* rhombohedral Pb4CdSe2Te3 in R3m, rhombohedral: r2SCAN lowest optical phonon at the zone centre (negative if imaginary) 29.39 cm⁻¹
* orthorhombic Hf2V2CN3 in Cmmm, orthorhombic: PET-OMat-S (machine-learned potential) lowest optical phonon at the zone centre (negative if imaginary) 126.7 cm⁻¹
* orthorhombic SrMgZn2 in Amm2, orthorhombic: PBEsol lowest optical phonon at the zone centre (negative if imaginary) 80.31 cm⁻¹
* Li2GeSe3 in Imm2: SG4 lowest optical phonon at the zone centre (negative if imaginary) 40.26 cm⁻¹
* rhombohedral Li4AgI5 in R3m, rhombohedral: r2SCAN lowest optical phonon at the zone centre (negative if imaginary) 15.92 cm⁻¹, mean electronic relative permittivity 3.304, long-wavelength refractive index (mean over directions) 1.818, birefringence (extraordinary less ordinary index) -0.016
* tetragonal Sc3RhNi2 in P4/mmm, tetragonal: SevenNet-l3i5 (machine-learned potential) lowest optical phonon at the zone centre (negative if imaginary) 71.21 cm⁻¹
* Al2TeS in R3m, on the lattice of Ga2TeS: PET-OMat-S (machine-learned potential) lowest optical phonon at the zone centre (negative if imaginary) 87.30 cm⁻¹
* monoclinic Bi2OSe2 in C2/m, monoclinic, using the Bi2OS2 cell parameters: SevenNet-0+D3(BJ) (machine-learned potential) lowest optical phonon at the zone centre (negative if imaginary) 37.68 cm⁻¹